Computed values

DFT-PBEsol predicts that an O_i (q = 0) center in Ba2ScFeO6 (space group Fm-3m, no. 225) (40-atom cell, from the pure elements) (remark: not the ground state) has a formation energy of 1.77 eV.

DFT-r2SCAN predicts that Ta4Nb4Pb (space group Imm2, no. 44) has an average volume per atom of 18.8 A^3/atom.

HISS predicts that the (10-10) surface of SrIn5 (space group P6/mmm) (9.0 Å film) has a calculated band gap E_g of 0.00 eV.

DFT-HSE06 gives a Si_Ga center in Co2Ga2Sn (space group P-3m1, no. 164) (16.7% Si) a mean density of states in a window of roughly ±0.4 eV centred on E_F of 0.406 states/eV per atom.

DFT-r2SCAN predicts that the (101) surface of VWSi4 (space group P4/mmm, no. 123) (8.8 Å film) has a WF of 5.05 eV.

DFT-HSE06 predicts that the (10-10) surface of VMoP2 (space group P-3m1) (10.9 Å film) has a mean density of states in a window of roughly ±0.2 eV centred on E_F of 0.364 states/eV per atom.

DFT-PBEsol gives a neutral Ta vacancy (site 2 of 3) in Ta5WC6 (space group C2/m) (36-atom cell) a mean density of states in a window of roughly ±0.4 eV centred on E_F of 0.269 states/eV per atom.

DFT-PBEsol predicts that MgBePb2P4 (space group I-4, no. 82) has a compression modulus of 61 GPa.

DFT-HSE06 predicts that AlSc2InN4 (space group P2/m, no. 10) has a calculated band gap E_g of 2.58 eV.

sX-LDA gives a sheet of CdAlCl4 (space group P-1) (2 layers) an electron affinity χ of 3.59 eV.

HSE12 gives the (100) surface of Zr2PdAl2 (space group P4/mbm) (9.7 Å film) (remark: doubtful: it includes the strain energy of another functional's geometry) a surface energy per unit area of 2.07 J/m^2.

DFT-PBEsol gives V substituting for Zr (6-fold site) in ZrWC2 (space group P3) (1 in 9) a mean density of states in a window of roughly ±0.4 eV centred on E_F of 0.426 states/eV per atom.

DFT (LDA) gives the (110) surface of MnCoPtAl (space group F-43m, no. 216) (8.4 Å film) a WF of 4.88 eV.

DFT-PBEsol predicts that a Va_W (q = 0) center (12-fold site) in a sheet of WSTe (36-atom cell) has an ionization energy of 4.80 eV.

DFT-PBEsol predicts that Ag2Al6AsP3Te4 (space group Fmm2, no. 42) has an enthalpy of formation of -0.37 eV/atom.

DFT-PBEsol predicts that Ca2Pt3ZnSi4 (space group C222) has a mean density of states in a window of roughly ±0.4 eV centred on E_F of 0.388 states/eV per atom.

DFT-r2SCAN gives Sc substituting for Hf (8-fold site) in Hf5Sn3 (space group P63/mcm) (1 in 20) a substitution energy E_sub of -0.36 eV.

DFT-r2SCAN gives the (101) surface of AuAl (space group I4/mcm, no. 140) (10.5 Å film) a WF of 4.19 eV.

DFT-r2SCAN gives a Pb_V center in VNbO4 (space group C2/c, no. 15) (1 in 4) a unit cell dimension a of 7.061 angstrom, a unit-cell edge length b of 10.88 angstrom, a lattice parameter c of 5.176 angstrom, an average of the 6 shortest interatomic distances from the doping site of 2.512 angstrom and a relative variation of the volume per atom of 12.31 %.

rev-vdW-DF2 predicts that an atomically thin sheet of Ga2SeS (space group Imm2, no. 44) (1 layer) has a hole effective mass m_h* harmonically averaged over directions of 3.043 m0.

DFT-HSE06 gives Ta6Al7 (space group R-3m, no. 166) a calculated band gap E_g of 0.00 eV.

PET-MAD-S 1.6+D3(BJ) (machine-learned potential) gives a neutral S vacancy (site 7 of 10) in ZrTi2Sn2S10 (space group P3m1) (45-atom cell, from the pure elements) a formation energy of 2.01 eV.

DFT-PBEsol gives a neutral Cu vacancy (site 3 of 3) in Ca2Cu4GaSi3 (space group P-4m2) (30-atom cell) a mean density of states in a window of roughly ±0.4 eV centred on E_F of 0.395 states/eV per atom.

DFT-HSE06 gives NbV5Ni2 (space group P-4m2, no. 115) a calculated band gap E_g of 0.00 eV.